crystal	space group	method	result
BaSrSn	F-43m	PBEsol	arithmetic mean of the Voigt and Reuss shear moduli 11.90 GPa; Hill Young's modulus E_H 30.67 GPa; C11 46.34 GPa; C12 13.02 GPa; C44 9.48 GPa
MgHgSnPbP4	I-4	PBEsol	arithmetic mean of the Voigt and Reuss shear moduli 25.38 GPa; Hill Young's modulus E_H 66.58 GPa; C11 79.29 GPa; C12 49.05 GPa; C13 48.11 GPa; C33 81.55 GPa
In5As3SO2	Pmm2	SevenNet-l3i5 (machine-learned potential)	arithmetic mean of the Voigt and Reuss shear moduli 14.63 GPa; Hill Young's modulus E_H 38.54 GPa; maximum zone-centre phonon frequency ω_max of the modelled cell 420.7 cm^-1; Poisson's ratio (Voigt–Reuss–Hill average) 0.317; polycrystalline longitudinal elastic wave velocity v_l 3.385 km/s; shear sound speed (polycrystalline) 1.752 km/s
BaAs2P	C2/m	PBEsol	arithmetic mean of the Voigt and Reuss shear moduli 23.22 GPa; Hill Young's modulus E_H 59.03 GPa; Poisson's ratio (Voigt–Reuss–Hill average) 0.271; polycrystalline longitudinal elastic wave velocity v_l 3.809 km/s; shear sound speed (polycrystalline) 2.134 km/s
Cs2SI4	I4/mmm	PBEsol	arithmetic mean of the Voigt and Reuss shear moduli 4.53 GPa; Hill Young's modulus E_H 11.37 GPa; C11 11.56 GPa; C12 4.36 GPa; C13 6.19 GPa
Rb3LuCl6	R-3	WC	arithmetic mean of the Voigt and Reuss shear moduli 3.04 GPa; Hill Young's modulus E_H 8.56 GPa; C11 28.67 GPa; C12 16.95 GPa; C13 9.59 GPa
Ba2SbZnN	P4/mmm	SevenNet-l3i5 (machine-learned potential)	arithmetic mean of the Voigt and Reuss shear moduli 15.83 GPa; Hill Young's modulus E_H 41.48 GPa; C11 62.04 GPa; C12 10.60 GPa; C13 23.17 GPa; C33 107.5 GPa
PbAgBi	P63mc	PET-OMAD-S (machine-learned potential)	arithmetic mean of the Voigt and Reuss shear moduli 10.38 GPa; Hill Young's modulus E_H 29.02 GPa; C11 63.94 GPa; C12 51.09 GPa; C13 40.20 GPa; C33 47.77 GPa